Computed values

With vdW-DF, we obtain for Ag<sub>8</sub>Si [I4/mmm] (remark: doubtful: it includes the strain energy of another functional's geometry) a formation energy of 0.16 eV/atom. Calculations on MnIr<sub>8</sub> [I4/mmm] with PBEsol+SOC yield a density of states within about 0.2 eV of the Fermi level of 0.926 states/eV per atom, a largest spin moment on one atom of 2.413 μB and a largest orbital moment on one atom, in size of 0.111 μB.